Computed values

GeSi3O8 (Immm), +1.5% biaxial strain in the (010) plane by PET-OMat-S (machine-learned potential) => lowest optical phonon at the zone centre (negative if imaginary) 188.8 cm⁻¹
GaAl2Sb2As (P3m1) by PBEsol => density 4.507 g/cm³, mean distance to the nearest neighbour 2.563 Å, lattice constant a 4.252 Å, lattice constant c 10.40 Å, mean distance from the Sb site to its 4 nearest neighbours 2.639 Å
ilmenite-type magnesium metastannate, 2.5 GPa by rSCAN => hole mass (harmonic mean over directions) 1.864 m_e
molybdenum mononitride (MoN) (P6$_3$/mmc, No. 194), +0.8% isotropic strain within the (0001) plane by PBEsol => density of states within about 0.2 eV of the Fermi level 0.386 states/eV per atom, energy relative to the unstrained cell 2.788 meV/atom, mean in-plane stress, positive in tension 5.667 GPa
TaNSe (P2$_1$/c, No. 14), +0.8% axial strain in the [010] direction by r²SCAN => volume 14.7 Å³ per atom
tantalum(V) chloride (TaCl$_5$) (P2$_1$/c, No. 14) by PBE+D3(BJ) => density 3.351 g/cm³, mean distance to the nearest neighbour 2.292 Å, mean distance from the Ta site to its 5 nearest neighbours 2.300 Å [lab value: TaCl5 (C2/m): density = 3.76 g/cm³]
SnZrSSe3 (Pm), on the lattice of SnPtSSe3 by PBE+D3(BJ) => density of states within about 0.2 eV of the Fermi level 0.215 states/eV per atom
B2 CoAl (Pm-3m) by PET-OMat-S (machine-learned potential) => shear modulus (Hill average) 101.8 GPa, Young's modulus (Hill average) 256.0 GPa, elastic constant C11 260.2 GPa, elastic constant C12 133.9 GPa, elastic constant C44 140.2 GPa [lab value: Young's modulus = 294 GPa (B2)]
zinc monosulfide (ZnS) (P6$_3$mc, No. 186), [1$\bar{1}$00]–[0001] shear strain: +3.38% by SevenNet-0 (machine-learned potential) => energy relative to the unstrained cell 1.983 meV/atom, shear stress 0.923 GPa
ZrSnS$_3$Se (P3m1, No. 156) by PBE+D3(BJ) => computed band gap 0.36 eV
WMoS4 (P-6m2), +3.6% uniaxial strain along [0001] by PBE+D3(BJ) => lattice constant a 3.148 Å, lattice constant c 12.54 Å, density 6.297 g/cm³, mean distance to the nearest neighbour 2.405 Å, shortest distance from W to its first shell of neighbours 2.409 Å, longest distance from W to its first shell of neighbours 2.409 Å
dibarium silicide (Ba$_2$Si) (Fm$\bar{3}$m, No. 225), -1.5% isotropic strain within the (001) plane by PBEsol => volume 39.1 Å³ per atom
B2 ScRu (Pm$\bar{3}$m, No. 221) by r²SCAN => bulk modulus 151 GPa
HgMg2SeTe2 (P3m1), +1.2% biaxial strain in the (0001) plane by PBEsol => lattice constant a 4.527 Å, lattice constant c 10.72 Å, density 5.091 g/cm³, mean distance to the nearest neighbour 2.701 Å, shortest distance from Hg to its first shell of neighbours 2.796 Å, longest distance from Hg to its first shell of neighbours 2.817 Å
MgTiAgTl (F$\bar{4}$3m, No. 216), same cell size and shape as MgHfAgTl by PBEsol => lowest optical phonon at the zone centre (negative if imaginary) 85.32 cm⁻¹
Ge$_2$Sc$_2$Te$_5$ (P$\bar{3}$m1, No. 164), +3% axial strain in the [1$\bar{1}$00] direction by optB86b-vdW => computed smallest direct gap 0.677 eV
CuPt-ordered In2PAs (R3m), +3% biaxial strain in the (10-10) plane by GFN1-xTB (tight binding) => energy relative to the unstrained cell 13.07 meV/atom, mean in-plane stress, positive in tension 2.556 GPa
Ba$_2$LaTaO$_6$ (C2/m, No. 12) by r²SCAN+rVV10 (remark: doubtful) => mean electron effective mass 0.78 electron masses
LiCaHGeO$_4$ (P2$_1$, No. 4) by PBEsol => computed smallest direct gap 4.120 eV
Ge$_3$C$_5$ (Cm, No. 8) by PBEsol (remark: doubtful: it includes the strain energy of another functional's geometry) => formation energy 1.00 eV per atom
Li2AgSn (F-43m) by rev-vdW-DF2 => density of states within about 0.2 eV of the Fermi level 0.276 states/eV per atom, mean Fermi velocity 9.835 10⁵ m/s
boron antimonide (BSb), ultrathin sheet by PBE => ionization potential 4.61 eV
GeTiO$_4$ (Cmmm, No. 65), same cell size and shape as GeSiO$_4$ by PBE+U => computed band gap 1.80 eV
LiAlSn$_2$P$_4$ (I$\bar{4}$, No. 82), 6 GPa by HSE06@PBE => computed smallest direct gap 2.023 eV